| formula | system | theory | remark | log10 of the gas-surface reaction rate per open site in s⁻¹ at 1 Torr and 25 °C, gas phase as the initial state | log10 of the gas-surface reaction rate per open site in s⁻¹ at 1 Torr and 250 °C, gas phase as the initial state | log10 of the gas-surface reaction rate per open site in s⁻¹ at 1 Torr and 600 °C, gas phase as the initial state |
|---|---|---|---|---|---|---|
| Si(100)-(2×1), with one Cl on each dimer atom | etch step (*Ge)2SiCl2 + Cl2(g) → (*Ge)SiCl3 + *GeCl (Cl2 breaking the Si-Ge back bond; once the site has reacted with 1 Cl2; Ge in place of three of the site's Si neighbours), 1.18 nm² cell | transition-state theory on RPBE//r²SCAN+rVV10 | r2SCAN+rVV10 missed its lab check on barriers; a lower path may exist; includes the strain of a crowded layer | -20.3 | -10.6 | -5.3 |